Calculated properties

compound & space group & system & method & remark & isotropic hyperfine interaction with the ²⁹Si nucleus [MHz] & anisotropic part b of the silicon-29 hyperfine interaction (where A∥ = a + 2b) [MHz] \\
\hline
zircon-type hafnium orthosilicate & - & missing Si atom, charge +1, spin 3/2, about Cs symmetry, nucleus: Si with 5 O at 1.65 to 1.78 Å, part of the defect, 3.28 Å from the atom with the most spin & r2SCAN on HSE06 geometries & this charge is never the stable one; a lower, rearranged state exists; the state is in doubt; the ground state is unsure; the isotropic part lacks core polarization & 8.79 & -0.18 \\
α-quartz silicon dioxide & - & B on the Si site adjacent to B on the Si site, charge -1, spin 1/2, about C1 symmetry, nucleus: Si with 4 O at 1.60 to 1.63 Å, 3.81 Å from the atom with the most spin & PBEsol on HSE06 geometries & the isotropic part lacks core polarization & -0.20 & -0.66 \\
4H-carborundum & P6_3mc & O interstitial adjacent to F on the C site, 4H polytype, charge 0, spin 1/2, on the quasi-cubic site of C, about Cs symmetry, nucleus: Si with 4 C at 1.89 to 1.91 Å, 3.15 Å from the atom with the most spin & PBEsol on HSE06 geometries & probably depends on the cell's size; the isotropic part lacks core polarization & -99.7 & -0.64 \\
zinc-blende Si0.5Ge0.5 & - & missing Si atom, an ordered alloy, charge -2, spin 1, about C3v symmetry, nucleus: Si with 4 Ge at 2.40 to 2.44 Å, 2.44 Å from the atom with the most spin, mean of 6 alike & DD-PBE0 on HSE06 geometries & the ground state is unsure; the isotropic part lacks core polarization & -13.8 & -2.95 \\
diamond cubic Si & Fd-3m & interstitial Y, charge +1, spin 1, about C3v symmetry, nucleus: Si with 4 Si at 2.34 to 2.36 Å, 4.55 Å from the atom with the most spin, mean of 6 alike & HSE06 & the ground state is unsure; the isotropic part lacks core polarization & -12.8 & -0.10 \\
β-Si3N4 & P63/m & O on N's site next to P on Si's site, charge -1, spin 1/2, on the N site with 3 Si at a mean 1.73 Å, about C1 symmetry, nucleus: Si with 4 N at 1.72 to 1.74 Å, 2.58 Å from the atom with the most spin & DD-PBE0 on HSE06 geometries & this charge is never the stable one; the isotropic part lacks core polarization & -10.1 & -2.12 \\
polar orthorhombic hafnium dioxide & Pca2_1 & Si on the Hf site, charge -1, spin 1/2, about C1 symmetry, nucleus: Si with 3 O at 1.68 to 1.71 Å, part of the defect and with the most spin & DD-PBE0 on HSE06 geometries & the electron may be partly the host's own; the isotropic part lacks core polarization & -1769 & -57.6 \\